Computed values

SevenNet-0 (machine-learned potential) gives tetragonal Sr4Hf3ZrO12 [P4/m] an atomic volume of 14 Å^3/atom.